Calculated properties

the reaction Rh(acac)(CO)2* → Rh(CO)2* + acac* on Rh(211) precovered with 7.9 NH per nm², 1.78 nm² cell, acac: acetylacetonate; harmonic transition-state theory on optB88-vdW//rev-vdW-DF2 (remark: the same calculation in rev-vdW-DF2 missed its lab check on clean surfaces' barriers; DFT didn't follow the whole path; may be too fast, as any rise to the separated fragments isn't counted); lg(k<sub>fwd</sub>/s⁻¹) at 200 °C 0.1; lg(k<sub>fwd</sub>/s⁻¹) at 300 °C 2.6; lg(k<sub>fwd</sub>/s⁻¹) at 400 °C 4.3; log10 of the reactive sticking coefficient at 300 °C, neglecting site blocking by the layer 0.0
Ru(c-CH<sub>2</sub>CHCHCHCHCH)(CO)<sub>3</sub>* → Ru(CO)<sub>3</sub>* + c-CH<sub>2</sub>CHCHCHCHCH* on Ru(10-15); harmonic transition-state theory on r2SCAN+rVV10//rev-vdW-DF2 (remark: the same calculation in rev-vdW-DF2 missed its lab check on barriers; an adsorbate's ring lies on the surface, and has nearly left its metal); lg(k<sub>fwd</sub>/s⁻¹) at 200 °C 9.1; lg(k<sub>fwd</sub>/s⁻¹) at 300 °C 9.8; lg(k<sub>fwd</sub>/s⁻¹) at 400 °C 10.3
the reaction AlH3(N(CH3)3)* → AlH3* + N(CH3)3* on Ir(111) precovered with 3.1 acac per nm², 1.61 nm² cell, acac: acetylacetonate; harmonic transition-state theory on optB88-vdW//rev-vdW-DF2 (remark: the same calculation in rev-vdW-DF2 missed its lab check on clean surfaces' barriers; a bond is so stretched that an adsorbate may be little more than its pieces; the layer rearranges into a higher form than its reference, and a lower one may exist; an adsorbed state may be short-lived; it may split as it lands; the layer has a lower arrangement that the search missed; the barrier may be far too high, as the path may not begin at the reactant's lowest pose; the search may have missed a lower arrangement of the layer; only an estimate, as no saddle converged; may be too fast, as any rise to the separated fragments isn't counted); lg(k<sub>fwd</sub>/s⁻¹) at 200 °C -1.0; lg(k<sub>fwd</sub>/s⁻¹) at 300 °C 1.8; lg(k<sub>fwd</sub>/s⁻¹) at 400 °C 3.7
MoO<sub>2</sub>Br<sub>2</sub>* → MoO<sub>2</sub>Br* + Br* on Mo(321) already carrying 10.8 × 10¹⁴ O adatoms/cm², 1.11 nm² cell; harmonic transition-state theory on r2SCAN+rVV10//rev-vdW-DF2 (remark: the same calculation in rev-vdW-DF2 missed its lab check on clean surfaces' barriers; the layer rearranges into a higher form than its reference, and a lower one may exist; may be too fast, as any rise to the separated fragments isn't counted); lg(k<sub>fwd</sub>/s⁻¹) at 200 °C 6.1; lg(k<sub>fwd</sub>/s⁻¹) at 300 °C 7.3; lg(k<sub>fwd</sub>/s⁻¹) at 400 °C 8.1; log10 of the reactive sticking coefficient at 300 °C, neglecting site blocking by the layer 0.0